Computed values

With optB88-vdW, we obtain for a (1 1 0)-oriented surface of 3C-silicon carbide (space group F-43m, no. 216) (12.3 Å layer with hydrogen surface passivation) an ionization potential of 5.31 eV. Calculations on a (1 1 0)-oriented surface of B1 lithium chloride (9.0 Å thin film) with MS2 (remark: doubtful: it includes the strain energy of another functional's geometry) yield a surface energy of 0.38 J/m². Calculations on a sheet of HfPtSSe3 (space group Pm) (2 layers) with PBE+D3(BJ) (remark: doubtful) yield an electron affinity of 4.73 eV. With r²SCAN, we obtain for Al3InAs4 (space group P-43m) an energy of formation of -0.56 eV per atom. Calculations on orthorhombic Ti3CoPd2Ge3 (titanium cobalt palladium germanide) (space group Amm2, no. 38) with SevenNet-l3i5 (machine-learned potential) yield a shear modulus (Hill average) of 52.00 GPa and a Young's modulus (Hill average) of 140.1 GPa. With MACE-MPA-0 (machine-learned potential), we obtain for a (1 1 1)-oriented surface of fluorite-type cobalt disilicide (9.3 Å thin film) a surface energy of 1.50 J/m². Calculations on tetragonal Cs2AgBiBr6 (cesium silver bismuth bromide) (space group P4/mmm, no. 123) with DFT-LDA yield a volume of 34.0 Å³ per atom. Calculations on orthorhombic BaSrZn2O2S2 (space group Amm2, no. 38) with GGA-PBEsol yield a volume of 18.0 Å³ per atom.